Q: What does r2SCAN give for the complex formed by phosphorus on the nitrogen site and manganese on the gallium site in GaN (q = +1, point group Cs, approximately C_3v)?
A: The P–Mn bond length at the defect is 2.183 Å and the net integrated spin magnetization is 3 μ_B.